Computed values

- Fe-Pt-Cu compound FePtCu in Imm2, neutral Pt vacancy defect (v_Pt), 27-atom host supercell, chemical potentials taken from the elemental phases: SOGGA (remark: doubtful: it includes the strain energy of another functional's geometry) defect formation enthalpy ΔHf 2.78 eV
- TiPtSi in P63mc, neutral Si vacancy, 36-atom cell, from the pure elements: mBEEF (remark: doubtful: it includes the strain energy of another functional's geometry) defect formation enthalpy ΔHf 3.00 eV
- La3Ag3Zn8 in C2/m, neutral Zn-on-La antisite (site 1 of 2), 28-atom cell, from the pure elements: HSE06 (remark: doubtful: it includes the strain energy of another functional's geometry) defect formation enthalpy ΔHf 1.90 eV
- ZrPtSe2Te2 in P-3m1, neutral Te interstitial, 24-atom cell, from the pure elements: r²SCAN (remark: doubtful: it includes the strain energy of another functional's geometry) defect formation enthalpy ΔHf 2.87 eV
- K₅PdO₂I in P4/mmm, neutral O vacancy defect (v_O), 36-atom host supercell, chemical potentials taken from the elemental phases: HSE06 defect formation enthalpy ΔHf 4.03 eV
- Mo2Zn9Al3 in P-3m1, neutral Al-on-Mo antisite, 42-atom cell, from the pure elements: r2SCAN+rVV10 defect formation enthalpy ΔHf 2.11 eV
- Sn2Pt2SSe7 in P1, neutral S-on-Sn antisite, 36-atom cell, from the pure elements: PET-OMAD-S (machine-learned potential) (remark: doubtful: it includes the strain energy of another functional's geometry) defect formation enthalpy ΔHf 2.14 eV
- argyrodite Li₆PO₅Cl, neutral Li vacancy defect (v_Li), 52-atom host supercell, chemical potentials taken from the elemental phases: PBEsol defect formation enthalpy ΔHf 4.69 eV
- Ca-Mg-Sc compound CaMg₅Sc₄ in P4/mmm, neutral Mg vacancy defect (v_Mg) (site 2 of 3), 40-atom host supercell, chemical potentials taken from the elemental phases: r²SCAN defect formation enthalpy ΔHf 1.58 eV
- barium antimonide Ba₅Sb₃ in P6₃/mcm, neutral interstitial Sb (Sbᵢ), 32-atom host supercell, Sb-rich regime: MACE-MPA-0 (machine-learned potential) defect formation enthalpy ΔHf -1.22 eV
- Ca3Cu7Zn2 in C2/m, neutral Cu vacancy (6-fold site), 36-atom cell, from the pure elements: r2SCAN+D4 (remark: doubtful: it includes the strain energy of another functional's geometry) defect formation enthalpy ΔHf 1.18 eV
- Pt₄S₅Te₃ in Pm, neutral interstitial S (Sᵢ), 24-atom host supercell, chemical potentials taken from the elemental phases: r²SCAN (remark: doubtful: it includes the strain energy of another functional's geometry) defect formation enthalpy ΔHf 1.33 eV
- barium magnesium manganese selenide BaMg₂MnSe₄ in P2₁/m, neutral Ba vacancy defect (v_Ba), 32-atom host supercell, chemical potentials taken from the elemental phases: r²SCAN (remark: doubtful: it includes the strain energy of another functional's geometry) defect formation enthalpy ΔHf 5.85 eV
- uranium antimonide USb₂ in P4/nmm, neutral interstitial U (Uᵢ), 24-atom host supercell, U-rich regime: PBEsol defect formation enthalpy ΔHf 1.23 eV
- Cd2STe in Pmn21, neutral Cu interstitial, 32-atom cell, from the pure elements: HSE06 (remark: doubtful: it includes the strain energy of another functional's geometry) defect formation enthalpy ΔHf 1.90 eV
- CsKIn2I4 in P2/m, neutral Cs vacancy, 32-atom cell, from the pure elements: PBEsol defect formation enthalpy ΔHf 2.94 eV
- Y-Cu-Ga compound Y₃Cu₂Ga₇ in C2/m, neutral Cu vacancy defect (v_Cu), 36-atom host supercell, chemical potentials taken from the elemental phases: HSE06 (remark: doubtful: it includes the strain energy of another functional's geometry) defect formation enthalpy ΔHf 0.61 eV
- NbGeTe₄, neutral Te vacancy defect (v_Te) (next to 2 Nb and 3 Te) in a sheet, 36-atom host supercell, chemical potentials taken from the elemental phases: PET-OMat-S (machine-learned potential) (remark: doubtful: the cells may differ in a second way, such as a distortion that only some of them made, so their differences needn't come from the stated change) defect formation enthalpy ΔHf 0.45 eV
- BaCuO2 in P4/mmm, neutral Ba vacancy, 32-atom cell, from the pure elements: SevenNet-0 (machine-learned potential) defect formation enthalpy ΔHf 6.82 eV
- Rh-Pt compound Rh₂Pt₃ in I4/mmm, neutral Pt vacancy defect (v_Pt) (next to 4 Pt and 8 Rh), 45-atom host supercell, Rh-rich regime: PET-OMat-S (machine-learned potential) defect formation enthalpy ΔHf 1.32 eV
- Sc-Pt compound ScPt₇ in Fm3̄m, neutral O at an interstitial site (Oᵢ), 32-atom host supercell, Pt-rich regime: r²SCAN defect formation enthalpy ΔHf 0.78 eV
- magnesium cadmium zinc sulfide Mg₂Cd₃Zn₃S₈ in Pm, neutral F at an interstitial site (Fᵢ), 32-atom host supercell, chemical potentials taken from the elemental phases: SevenNet-0 (machine-learned potential) defect formation enthalpy ΔHf -2.81 eV
- Hf₂TaSSe₅, neutral Se vacancy defect (v_Se) (site 1 of 5) in a sheet, 27-atom host supercell, chemical potentials taken from the elemental phases: BEEF-vdW (remark: doubtful: it includes the strain energy of another functional's geometry) defect formation enthalpy ΔHf 2.90 eV
- Zr5Ge2Sb in Fmmm, neutral Zr interstitial, 32-atom cell, from the pure elements: HSE06 (remark: doubtful: it includes the strain energy of another functional's geometry) defect formation enthalpy ΔHf 4.31 eV
- YInGeS₄ in P2₁, neutral In vacancy defect (v_In), 28-atom host supercell, chemical potentials taken from the elemental phases: HSE06 (remark: doubtful: it includes the strain energy of another functional's geometry) defect formation enthalpy ΔHf 1.21 eV
- Ge₆SnSe₈, neutral Se vacancy defect (v_Se) (next to 2 Ge and 1 Sn) in a sheet, 30-atom host supercell, chemical potentials taken from the elemental phases: LDA (remark: doubtful: it includes the strain energy of another functional's geometry) defect formation enthalpy ΔHf 1.36 eV
- Y2ZrO5 in C2/c, neutral O vacancy (site 2 of 3), 32-atom cell, from the pure elements: AM05 (remark: doubtful: it includes the strain energy of another functional's geometry) defect formation enthalpy ΔHf 6.80 eV
- Ta₂Sn₂S₇Se in P3m1, neutral Ta-on-Sn antisite (Ta_Sn) (site 2 of 2), 48-atom host supercell, chemical potentials taken from the elemental phases: HSE06+D3(BJ) (remark: doubtful: it includes the strain energy of another functional's geometry) defect formation enthalpy ΔHf -1.04 eV
- TiPd4Au3 in I4/mmm, neutral H interstitial, 32-atom cell, from the pure elements: r2SCAN+SOC (remark: doubtful: it includes the strain energy of another functional's geometry) defect formation enthalpy ΔHf 0.42 eV
- Ba3InSb2O9 in P-3m1, neutral O vacancy (next to 1 In and 1 Sb), 45-atom cell, from the pure elements: PBEsol defect formation enthalpy ΔHf 3.49 eV
- lanthanum indium telluride La₅InTe₄ in I4/m, neutral interstitial In (Inᵢ), 30-atom host supercell, chemical potentials taken from the elemental phases: r2SCAN+D4 defect formation enthalpy ΔHf 2.64 eV
- Au-Ag-In-Sn compound Au₂Ag₇InSn₂ in Amm2, neutral Ag vacancy defect (v_Ag) (next to 8 Ag and 4 Au), 36-atom host supercell, chemical potentials taken from the elemental phases: PET-OMat-S (machine-learned potential) defect formation enthalpy ΔHf 0.81 eV